DFT results

## NiSi2 in Fm-3m, #225, Cl at a vacancy of Si near Si on Ni's site
DFT-r2SCAN results
remark: not checked against measurements; the real crystal may never be dilute in its defects
formation energy relative to that of off-center Cl on Ni's site: -0.67 eV